First-principles data

Crystal; Symmetry; Case; Theory; Remark; Result
amorphous In-Zn-O with In:Zn = 1:3; -; "In atom (bonded to 6 O; 3.91 Å from the defect) at an O vacancy (charge +2; the missing O was bonded to 1 In and 4 Zn; nearest metals Zn at 2.0 Å, Zn at 2.0 Å, In at 2.3 Å, Zn at 2.8 Å and Zn at 2.9 Å)"; HSE06 on r²SCAN geometries; "such values missed their lab check, which had only other elements; a learned potential made the glass"; ¹¹⁵In NMR quadrupolar coupling parameter C_Q -96 MHz
GaInZnO4; R3m; Fe dopant on a Zn site, ordered model, charge +2, 4 unpaired electrons, no free-carrier scattering, averaged over directions; HSE06 (partly with r²SCAN force constants) + T-matrix and Boltzmann transport; "the same calculation in r2SCAN missed its lab check on dopants that give free carriers; the defect's scattering is probably a little low; leaves out scattering by the defect's spin or reorientation; the real, disordered material conducts heat much less well"; "lattice thermal conductivity at room temperature for a defect concentration of 1 × 10¹⁷ cm⁻³ 25.4 W/(m K); lattice thermal conductivity at room temperature for a defect concentration of 1 × 10¹⁸ cm⁻³ 25.3 W/(m K); phonon thermal conductivity at room temperature and a defect density of 1 × 10¹⁹ cm⁻³ 24.7 W/(m K); κL at room temperature with 1 × 10²⁰ defects/cm³ 20.7 W/(m K); lattice thermal conductivity at room temperature for a defect concentration of 1 × 10²¹ cm⁻³ 12.1 W/(m K)"
amorphous In-Ga-O with In:Ga = 2:1; -; "O atom (bonded to 4 In; to 5 In without the defect; 2.76 Å from the defect) at an O vacancy holding two H (charge +2; as one H on metal and a hydroxyl; the missing O was bonded to 4 In; nearest metals In at 2.1 Å, In at 2.2 Å, In at 2.3 Å, In at 2.6 Å and In at 3.6 Å)"; r²SCAN; "not checked against measurements; a learned potential made the glass; without the cell's charged background, about 0.2 eV higher per unit of positive charge; with the core hole its sign may differ"; "ΔEB(O 1s, initial state) with respect to the pristine-film O average 0.07 eV; change in the atom's initial-state O 1s binding energy on introducing the defect 0.08 eV"
amorphous SiO2 with a methylated surface, used as a model of SiOCH, having 2.8 Si-CH3 and 1.4 OH per square nanometer; -; reaction O-H* + Ta(NtBu)(NMe2)3 → O-Ta(NHtBu)(NMe2)3* (Ta(NtBu)(NMe2)3 = (tert-butylimido)tris(dimethylamido)tantalum), 1.45 nm² cell, gas at 10 Pa; transition-state theory on HSE06-D3(BJ)//r²SCAN+rVV10; "r2SCAN+rVV10 missed its lab check on sticking probabilities; one patch of a glass that a learned potential made; the slab may have a lower form; with estimated vibrations"; log10 of the rate constant from the adsorbed state in s⁻¹ at 250 °C 10.2
clean molybdenum (110) surface; -; "reaction Ru(dmbd)(CO)3 → Ru(dmbd)(CO)2* + CO* (dissociative adsorption; dmbd = 2,3-dimethylbutadiene), 1.12 nm² cell"; rev-vdW-DF2//r²SCAN+rVV10; r2SCAN+rVV10 missed its lab check on barriers; "activation energy with respect to the adsorbed reactant 0.44 eV; transition-state energy relative to the separated reactants -4.63 eV; barrier for the reverse reaction 0.34 eV"
gas-phase dissociative electron attachment e⁻ + ZrCp2Me2 → ZrCp2Me + CH3⁻; -; -; PBE0-D3(BJ)//ωB97X-D3(BJ); not checked against measurements; thermodynamic threshold (T = 0 K) 2.60 eV
amorphous In-Ga-Zn-O (In:Ga:Zn = 5:1:3); -; "O atom (bonded to 1 Ga and 2 Zn; 2.45 Å from the defect) at interstitial H (charge +1; as a hydroxyl; nearest metals Zn at 2.6 Å, In at 2.8 Å, Zn at 2.8 Å, In at 2.9 Å and Ga at 3.0 Å)"; HSE06 on r²SCAN geometries; "such values missed their lab check; a learned potential made the glass; includes a lasting rearrangement of the glass"; ¹⁷O C_Q 4.63 MHz
gaseous P(NCO)3; -; name: tris(isocyanato)phosphine; PBE0-D3(BJ)//ωB97X-D3(BJ); not checked against measurements; "VIE 9.60 eV; IP_ad 8.91 eV; AEA 0.89 eV; anion vertical electron detachment energy (VEDE) 3.43 eV"
Ru(0001) with a (2×2) overlayer of 0.25 ML O in hcp hollow sites; -; reaction Ru(tmm)(CO)3 → Ru(tmm)(CO)2* + CO* (Ru(tmm)(CO)3 = tricarbonyl(trimethylenemethane)ruthenium), 1.01 nm² cell, gas at 10 Pa; transition-state theory on rev-vdW-DF2//r²SCAN+rVV10; "this method missed its lab check on sticking probabilities; the product can fall back, so it assumes a further step that takes 1 s"; "log10 of the net rate per site in s⁻¹ at 150 °C, ignoring competing reactions 1.7; log10 of the net rate per site in s⁻¹ at 250 °C, ignoring competing reactions 1.6; log10 of the net rate per site in s⁻¹ at 350 °C, ignoring competing reactions 1.4; log10 of the net rate per site in s⁻¹ at 450 °C, ignoring competing reactions 1.4"
gas-phase reaction GeFCl3 → GeCl3 + F; -; -; a collision-limit estimate on PBE0-D3(BJ); not checked against measurements; "upper limit of log10 k∞ (k∞ in s⁻¹) at 200 °C -35.3; upper limit of log10 k∞ (k∞ in s⁻¹) at 300 °C -26.1; upper limit of log10 k∞ (k∞ in s⁻¹) at 400 °C -19.6"
amorphous In-Ga-Zn-O (In:Ga:Zn = 1:4:1); -; "O atom (bonded to 2 Ga and 1 Zn; 3.29 Å from the defect) at interstitial H (charge -1; as a hydroxyl; nearest metals Ga at 2.4 Å, Zn at 2.6 Å, In at 2.8 Å, In at 2.9 Å and Ga at 3.2 Å)"; r²SCAN; "not checked against measurements; a learned potential made the glass; metals trap two of the electrons, and in HSE06 such forms are almost never as stable as charge +1; without the cell's charged background, about 0.2 eV higher per unit of positive charge; with the core hole its sign may differ"; "ΔEB(O 1s, initial state) with respect to the pristine-film O average 0.01 eV; change in the atom's initial-state O 1s binding energy on introducing the defect 0.29 eV"
amorphous In-Ga-Zn oxide (In:Ga:Zn = 5:1:6); -; "Zn atom (bonded to 4 O; 2.37 Å from the defect) at an O vacancy holding one H (charge +1; as H on metal; the missing O was bonded to 1 In and 3 Zn; nearest metals Zn at 1.8 Å, In at 2.1 Å, Zn at 2.4 Å, Zn at 2.4 Å and In at 3.6 Å)"; HSE06 on r²SCAN geometries; "such values missed their lab check; a learned potential made the glass"; QCC C_Q for Zn-67 27.0 MHz
4H-SiC(0001), with one H on each top Si atom; -; reaction Si-H* + HfCl4 → Si-HfCl3* + HCl (ligand exchange on a hydrogen-ended surface), 0.98 nm² cell; r²SCAN+rVV10; on the hexagonally stacked one of this polytype's two terraces; "d(H–Cl) at the TS (bond formed) 1.35 angstrom; d(Hf–Si) at the TS (bond formed) 3.11 angstrom; TS bond length of the Si–H bond that is cleaved 2.33 angstrom; TS bond length of the Hf–Cl bond that is cleaved 3.06 angstrom; minimum possible magnitude of the imaginary frequency at the saddle point 78 1/cm"
gas-phase reaction FeCpMe(CO)2 → FeCp(CO)2 + Me; -; -; CCSD(T)//PBE0-D3(BJ); a large T1 diagnostic; bond strength as the dissociation enthalpy at T = 298 K 208.1 kJ/mol
gas-phase reaction [Hf(NEtMe)4]2 → 2 Hf(NEtMe)4; -; -; ωB97M(2)//PBE0-D3(BJ); not checked against measurements; enthalpy change of dissociation at 298 K 66.8 kJ/mol
B-doped wurtzite GaN with B on 4.17% of cation sites; -; (0001) film at -1% biaxial strain, one quasi-random Ga46B2N48 cell; LDA; not checked against measurements; thickness-mode electromechanical coupling coefficient kt² 1.0 %
TiPt3; Pm-3m; (111) superlattice extrinsic stacking fault, with a shift of 1/3[-1-12] on each of two neighbouring planes; RPBE on r²SCAN geometries; the same calculation in r2SCAN missed its lab check; fault energy per unit area -74.4 mJ/m²
Si; -; Ti interstitial, charge +2, spin 1, about C3v symmetry, nucleus: Si with 4 Si at 2.36 to 2.47 Å and 1 Ti at 2.74 Å, 2.74 Å from the atom with the most spin, mean of 3 alike; HSE06; -; "atomic spin population (Voronoi partitioning) 0.043 electrons; PAW-sphere s spin population of the atom -0.001 electrons; integrated p spin density inside the atomic PAW sphere 0.005 electrons; d contribution to the site's PAW-sphere spin magnetisation 0.003 electrons"
HfF2 + H channel of gas-phase HfHF2 dissociation; -; -; ωB97M-V//ωB97X-D3(BJ); "not checked against measurements; the spin-orbit correction may lower a closed shell slightly too much"; ΔE_diss(0 K) 2.89 eV
one Mo atom on free-standing graphene with a divacancy whose 4 rim atoms are each terminated by one H; -; at the transition state for passing through; r²SCAN+rVV10; -; "vertical distance from the sheet midplane 2.47 angstrom; Mo Bader charge 0.63 e; Mo magnetic moment (Hirshfeld) 4.45 Bohr magnetons; spin moment of the whole cell (N↑ − N↓) 6 Bohr magnetons; shortest Mo-H distance 1.75 angstrom; shortest Mo-C distance 2.31 angstrom"
hydrogen-free a-SiOC containing 9 at.% carbon (Si42C10O64 cell); -; one Kr atom, at one cell's lowest site, centred 3.49 Å from the nearest atom of the undisturbed glass, closest contact Kr to O 3.49 Å, at rest; r²SCAN+rVV10; the glass is a bond-switching model; "krypton partial charge from Bader analysis 0.01 e; largest shift in position of a host atom 0.01 angstrom; energy cost of deforming the glass 0.00 eV"
amorphous In-Ga-Zn oxide (In:Ga:Zn = 3:1:2); -; "Zn atom (bonded to 4 O; 2.91 Å from the defect) at an O vacancy (charge 0; the missing O was bonded to 1 In, 1 Ga and 2 Zn; nearest metals Ga at 1.7 Å, In at 1.9 Å, Zn at 2.4 Å, Zn at 2.9 Å and Zn at 2.9 Å)"; HSE06 on r²SCAN geometries; "such values missed their lab check; a learned potential made the glass; includes a lasting rearrangement of the glass"; QCC C_Q for Zn-67 19.9 MHz
monoclinic P21/c Hf0.5Zr0.5O2 with 18.8% cation-site Ga doping and 4.69% of O sites vacant for charge compensation; -; stress-free, one quasi-random Hf13Zr13Ga6O61 cell; r²SCAN+rVV10; -; "average effective coordination number of Ga 4.7; mean bond length of gallium atoms 1.944 angstrom; average effective coordination number of Hf 6.3; mean bond length of hafnium atoms 2.105 angstrom; average effective coordination number of Zr 6.5; mean bond length of zirconium atoms 2.133 angstrom"
a single Bi adatom on Cu(111); -; -; r²SCAN+rVV10; this method missed its lab check on barriers; Ed (hopping, easiest direction) 0.031 eV